Sn4TeSeS6 [R3m]
functional: r²SCAN
energy of mixing from Sn2SeS3 and Sn2TeS3 in the R-3m structure: 4.201 meV/atom